Computed values

Within r2SCAN+rVV10, hexagonal Ti(0001) on top of cubic LaRu2(111) is found to have a W_sep of 3.25 J m⁻², a closest atomic contact across the interface of 2.26 Å and a contact potential across the interface of 1.75 eV.
Within r2SCAN meta-GGA, Y3ThN4 (Cmmm, #65) is found to have a density of 7.48 g/cc, an energy relative to the most stable decomposition products of 13 meV/atom, a cohesive energy (E_coh) of 6.58 eV per atom and a DOS at EF of 0.17 per eV per atom.